Computed values

[r2SCAN+U+rVV10] orthorhombic Cr2 F1 O3 [Amm2, No. 38]: cell volume per atom = 10 Å³ per atom
[r2SCAN+U] triclinic Cs1 Fe2 O4 [P-1, No. 2]: cell volume per atom = 15 Å³ per atom
[r²SCAN] orthorhombic Li1 S3 Ta1 [Pnma, No. 62], no spin: cell volume per atom = 20 Å³ per atom
[r²SCAN] monoclinic I2 La6 Ru3 [C2/m, No. 12]: cell volume per atom = 35 Å³ per atom
[r2SCAN+rVV10] monoclinic Hg4 S3 Se1 [Pm, No. 6]: cell volume per atom = 25 Å³ per atom
[r²SCAN] monoclinic As6 Ba1 Fe1 Th2 [P21/m, No. 11]: cell volume per atom = 25 Å³ per atom
[GGA-PBEsol] LiCaC2N [Cm]: cell volume per atom = 12 Å³ per atom
[r²SCAN] tetragonal Ni1 Sb2 U1 [P4/nmm, No. 129]: cell volume per atom = 22 Å³ per atom